Simulation summary

When AgBa (space group Cmcm, orthorhombic) is calculated with DFT (PBEsol), the intrinsic resistivity at 300 K is 24.8 μΩ·cm.

When KMn2PSe (space group I4mm) is calculated with r2SCAN+rVV10, the largest local moment is 3.85 μB, the magnetization is 0.00 T and the magnetic energy difference ΔE = E<sub>other</sub> − E<sub>FM</sub> (lowest-energy other order) is -503 meV per magnetic atom.

When Ta2O5 (space group I41/amd) is calculated with DFT (PBEsol), the net spin moment is 0.00 μB/atom.

When CaSr<sub>2</sub>Ba<sub>3</sub>O<sub>6</sub> (space group Pmm2, orthorhombic) is calculated with r2SCAN meta-GGA, the ε<sub>s</sub> is 31.9.

When Ga<sub>2</sub>CaSe<sub>2</sub>Br<sub>2</sub> (space group P3m1, trigonal) is calculated with rev-vdW-DF2, the net spin moment is 0.00 μB/atom.

When barytocalcite Ba<sub>0.5</sub>Ca<sub>0.5</sub>CO<sub>3</sub> is calculated with r2SCAN meta-GGA, the ρ is 3.70 g/cm³, the decomposition energy ΔE<sub>d</sub> (compound minus competing phases) is -3 meV/atom and the cohesion energy is 6.08 eV atom⁻¹. When it is measured, the density is 3.65 g/cm³ (barytocalcite, calculated from X-ray cell).

When P<sub>5</sub>S (space group Imm2, orthorhombic) (temperature: 300) is calculated with r2SCAN meta-GGA, the largest principal value of the r2SCAN BTE lattice thermal conductivity tensor at 300 K is 13.86 W/(m·K), the smallest principal value of the lattice thermal conductivity tensor at 300 K calculated with the r²SCAN functional is 3.79 W/(m·K), the ratio of the largest to the smallest principal lattice thermal conductivity at 300 K calculated with r2SCAN is 3.7, the average LTC at 300 K excluding isotope scattering, from r2SCAN Boltzmann transport calculations is 8.02 W/(m·K), the mean relative phonon linewidth at 300 K (r2SCAN) is 0.6 % and the coherence fraction κ<sub>C</sub>/(κ<sub>P</sub> + κ<sub>C</sub>) at 300 K from r2SCAN BTE calculations is 1 %.

When WBa<sub>3</sub>O<sub>5</sub>Cl<sub>2</sub> (space group Imm2, orthorhombic) is calculated with r2SCAN meta-GGA, the net spin moment is 0.00 μB/atom.

We ran r2SCAN meta-GGA on ordered Hg<sub>0.5</sub>Cd<sub>0.5</sub>I<sub>2</sub> (space group C2/m, monoclinic) and found that its effective mass of electrons is 0.47 m₀.

When Y2Se (space group P-3m1) is calculated with r2SCAN meta-GGA, the calculated bandgap is 0.00 eV.

When NiH (space group P63mc) is calculated with r2SCAN meta-GGA, the maximum zone-center phonon frequency without the nonanalytic correction is 1291 cm^-1, the min. optical phonon freq. is 84 cm^-1 and the frequency of H vibrating in phase with its periodic images is 1173 cm^-1.

When TmAg2AsS4 (space group P2) is calculated with r2SCAN+rVV10, the E<sub>f</sub> is -0.83 eV atom⁻¹.

When EuBaS<sub>6</sub> (space group P-4, tetragonal) is calculated with time-dependent LDA, the main peak position of the TDDFT energy-loss function is 21.8 eV.

We ran r2SCAN+rVV10 on Sn<sub>3</sub>PdLa (space group I4mm, tetragonal) and found that its E<sub>f</sub> is -0.68 eV atom⁻¹.

When Y9C4OI8 (space group Pmmn) is calculated with r2SCAN+rVV10, the ρ is 5.18 g/cm³, the decomposition energy ΔE<sub>d</sub> (compound minus competing phases) is -2 meV/atom, the cohesion energy is 5.27 eV atom⁻¹ and the DOS at E<sub>F</sub> is 0.23 per eV per atom.

When Cs<sub>2</sub>GeI<sub>2</sub>Cl<sub>2</sub> (space group Fmm2, orthorhombic) is calculated with r2SCAN+rVV10, the E<sub>f</sub> is -1.51 eV atom⁻¹.

We ran r2SCAN+U on CrCs<sub>2</sub>Cl<sub>6</sub> (space group Fm-3m, cubic) and found that its average volume per atom is 30.1 Å³ per atom.

When CsP<sub>5</sub> (space group Imm2, orthorhombic) is calculated with r2SCAN with independent particles and HSE06's gap, at 589 nm, the birefringence at 589 nm (if below the direct band gap) is 0.715 and the real part of the refractive index at 589 nm (provided the direct gap exceeds the photon energy) is 2.40.

When InTeI (space group Pnnm, orthorhombic) is calculated with HSE06+D3, the net spin moment is 0.00 μB/atom.

When Rh2TaSn (space group I4/mmm) is calculated with DFT (PBEsol), the ρ is 13.26 g/cm³ and the DOS at E<sub>F</sub> is 0.87 per eV per atom.

When Tb3InSb4 (space group Pm-3m) is calculated with r2SCAN+rVV10 (remark: 4f moments left out), the net spin moment is 0.00 μB/atom.

When Mg<sub>4</sub>KAs<sub>3</sub> (space group P4/mmm, tetragonal) is calculated with r2SCAN+rVV10, the ε<sub>s</sub> is 14.6.

When Cu<sub>3</sub>HoBr<sub>6</sub> (space group R3, rhombohedral) is calculated with r2SCAN meta-GGA, the average volume per atom is 28.4 Å³ per atom.

When Na2Al2Sb2O7 (space group P-3m1) is calculated with r2SCAN+rVV10, the net spin moment is 0.00 μB/atom.